First-principles data

Task: estimate the r2SCAN result for a neutral O interstitial in tetragonal tungsten disilicide (27-atom simulation cell, Si-rich chemical potentials) (remark: doubtful: it includes the strain energy of another functional's geometry).
Answer: E_f 1.77 eV

Task: estimate the MACE-MPA-0 (machine-learned potential) result for a neutral Sn vacancy in La5Sn3 [P63/mcm] (32-atom cell, La-rich).
Answer: E_f 0.86 eV

Task: estimate the r2SCAN result for a neutral Zn-on-Li antisite in Li2ZnOSe [#123] (pure-element reservoirs, 40-atom supercell).
Answer: E_f 2.43 eV

Q: What does SevenNet-l3i5 (machine-learned potential) give for a neutral Pt-on-Ni antisite (site 2 of 5) in IrPt2Ni5Si8 [#6] (pure-element reservoirs, 32-atom supercell)?
A: The E_f is -0.40 eV.

Task: estimate the PBEsol result for a neutral O vacancy (site 2 of 2) in GeHfO4 [P63mc] (36-atom cell, from the pure elements).
Answer: E_f 4.21 eV

Q: What does AM05 give for a neutral Li interstitial in HfSi5N8 [#82] (pure-element reservoirs, 28-atom supercell) (remark: doubtful: it includes the strain energy of another functional's geometry)?
A: The E_f is 2.80 eV.

Task: estimate the r2SCAN+D3(BJ) result for a neutral B vacancy in w-boron arsenide (36-atom simulation cell, B-rich chemical potentials) (remark: doubtful: it includes the strain energy of another functional's geometry).
Answer: E_f 2.61 eV

Q: What does PBEsol give for a neutral Ga-on-Al antisite (next to 1 As and 3 P) in GaAl2PAs2 [P3m1] (24-atom cell, from the pure elements)?
A: The E_f is 0.34 eV.